| crystal | space group | theory | result | experiment |
|---|---|---|---|---|
| Rb8Sr6Lu6SnTe7O42 | R-3 | r2SCAN, quasi-harmonic to first order | r²SCAN orientation-averaged coefficient of linear thermal expansion at 300 K 8.2 ppm/K; mean αL (r²SCAN, 300–1000 K) 9.5 ppm/K; thermodynamic Gruneisen parameter γth at T = 300 K from the r2SCAN meta-GGA 1.43; constant-volume thermal pressure coefficient at 300 K from the r2SCAN functional 3.46 MPa/K | - |
| Sr8CoBi3N3 | P4/mmm | r2SCAN+rVV10, quasi-harmonic to first order | r²SCAN orientation-averaged coefficient of linear thermal expansion at 300 K 13.3 ppm/K; mean αL (r²SCAN, 300–1000 K) 13.8 ppm/K; thermodynamic Gruneisen parameter γth at T = 300 K from the r2SCAN meta-GGA 1.29; constant-volume thermal pressure coefficient at 300 K from the r2SCAN functional 1.88 MPa/K | - |
| pyrite-type SiN2 | - | r2SCAN, quasi-harmonic to first order | r²SCAN orientation-averaged coefficient of linear thermal expansion at 300 K 3.2 ppm/K; mean αL (r²SCAN, 300–1000 K) 5.2 ppm/K; thermodynamic Gruneisen parameter γth at T = 300 K from the r2SCAN meta-GGA 1.21; constant-volume thermal pressure coefficient at 300 K from the r2SCAN functional 3.22 MPa/K | - |
| TaNbC2 | R-3m | r2SCAN, quasi-harmonic to first order | r²SCAN orientation-averaged coefficient of linear thermal expansion at 300 K 6.3 ppm/K; mean αL (r²SCAN, 300–1000 K) 7.4 ppm/K; thermodynamic Gruneisen parameter γth at T = 300 K from the r2SCAN meta-GGA 2.15; constant-volume thermal pressure coefficient at 300 K from the r2SCAN functional 5.98 MPa/K | - |
| TiVN2 | I41/amd | r2SCAN, quasi-harmonic to first order | r²SCAN orientation-averaged coefficient of linear thermal expansion at 300 K 6.3 ppm/K; mean αL (r²SCAN, 300–1000 K) 7.8 ppm/K; thermodynamic Gruneisen parameter γth at T = 300 K from the r2SCAN meta-GGA 1.54; constant-volume thermal pressure coefficient at 300 K from the r2SCAN functional 5.13 MPa/K | - |
| Be2Al6O11 | P-1 | r2SCAN, quasi-harmonic to first order | r²SCAN orientation-averaged coefficient of linear thermal expansion at 300 K 6.3 ppm/K; mean αL (r²SCAN, 300–1000 K) 8.5 ppm/K; thermodynamic Gruneisen parameter γth at T = 300 K from the r2SCAN meta-GGA 1.34; constant-volume thermal pressure coefficient at 300 K from the r2SCAN functional 4.10 MPa/K | - |
| Sc3Ni5Cu7Cd3 | P3m1 | r2SCAN, quasi-harmonic to first order | r²SCAN orientation-averaged coefficient of linear thermal expansion at 300 K 13.3 ppm/K; mean αL (r²SCAN, 300–1000 K) 13.9 ppm/K; thermodynamic Gruneisen parameter γth at T = 300 K from the r2SCAN meta-GGA 1.87; constant-volume thermal pressure coefficient at 300 K from the r2SCAN functional 5.34 MPa/K | - |
| rock-salt NaCl | - | r2SCAN+rVV10, quasi-harmonic to first order | r²SCAN orientation-averaged coefficient of linear thermal expansion at 300 K 33.9 ppm/K; thermodynamic Gruneisen parameter γth at T = 300 K from the r2SCAN meta-GGA 1.58; constant-volume thermal pressure coefficient at 300 K from the r2SCAN functional 2.85 MPa/K | linear thermal expansion coefficient = 40.4 10⁻⁶/K (rock salt, 313 K), Grüneisen parameter = 1.57 (at the Debye temperature) |
| Th2ZrNbSb2 | Immm | r2SCAN, quasi-harmonic to first order | r²SCAN orientation-averaged coefficient of linear thermal expansion at 300 K 7.8 ppm/K; mean αL (r²SCAN, 300–1000 K) 8.0 ppm/K; thermodynamic Gruneisen parameter γth at T = 300 K from the r2SCAN meta-GGA 1.58; constant-volume thermal pressure coefficient at 300 K from the r2SCAN functional 2.46 MPa/K | - |
| RbRaAs | F-43m | r2SCAN, quasi-harmonic to first order | r²SCAN orientation-averaged coefficient of linear thermal expansion at 300 K 18.6 ppm/K; thermodynamic Gruneisen parameter γth at T = 300 K from the r2SCAN meta-GGA 1.26; constant-volume thermal pressure coefficient at 300 K from the r2SCAN functional 1.16 MPa/K | - |
| Na19Sm13Bi8O40 | P1 | r2SCAN+rVV10, quasi-harmonic to first order | r²SCAN orientation-averaged coefficient of linear thermal expansion at 300 K 5.7 ppm/K; mean αL (r²SCAN, 300–1000 K) 6.4 ppm/K; thermodynamic Gruneisen parameter γth at T = 300 K from the r2SCAN meta-GGA 0.48; constant-volume thermal pressure coefficient at 300 K from the r2SCAN functional 1.15 MPa/K | - |